First-principles data

optB88-vdW on rev-vdW-DF2 geometries gives an ordered monolayer of the phosphonic acid C12H27O3P (R-PO(OH)2 → RPO3H* + ½ H2, R = dodecyl) on clean Al(111) (molecular coverage 4.84 nm⁻², 1 per periodic cell) (remark: this kind of calculation missed its lab check; such changes were mostly too negative; noisy by about 0.05 eV; a thicker slab binds a little more weakly) a change in work function after coating (Δφ) of -2.06 eV.
r²SCAN+rVV10 on rev-vdW-DF2 geometries predicts that an ordered monolayer of the amine C8H19N (R-NH2 → RNH2*, R = octyl) on uncoated beta-Mo2N(001) (molecular coverage 3.69 nm⁻², 2 per periodic cell) (remark: this kind of calculation missed its lab check; r2SCAN+rVV10's magnetism here may be an artefact; such changes were mostly too negative) has a change in work function after coating (Δφ) of -2.12 eV.
rev-vdW-DF2 gives an ordered monolayer of the alcohol C8H18O (R-OH → RO* + H*, R = octyl, H* on a surface anion) on unmodified GaN (10-10) surface (molecular coverage 3.04 nm⁻², 1 per periodic cell) (remark: this kind of calculation missed its lab check; such changes were mostly too negative) a change in work function after coating, taken as the vacuum-level step with band bending neglected of -0.06 eV.
BEEF-vdW on rev-vdW-DF2 geometries gives an ordered monolayer of the carboxylic acid C19H38O2 (R-COOH → RCOO* + H*, R = octadecyl, H* on a surface anion) on clean rutile SnO2(110) (molecular coverage 3.11 nm⁻², 2 per periodic cell) (remark: this kind of calculation missed its lab check; sensitive to the slab's thickness; such changes were mostly too negative) a change in work function after coating, taken as the vacuum-level step with band bending neglected of -1.66 eV.